Calculated properties

| Formula | System | Theory | Charge on the Mg atom from Hirshfeld population analysis (HPA) [e] | Hirshfeld (stockholder) charge of coordinated cyclopentadienyl [e] | Hirshfeld charge on the trimethylsiloxo ligand [e] |
|---|---|---|---|---|---|
| gaseous MgCp(OSiMe3) | name: (cyclopentadienyl)(trimethylsiloxo)magnesium | ωB97X-D3(BJ) | 0.63 | -0.19 | -0.45 |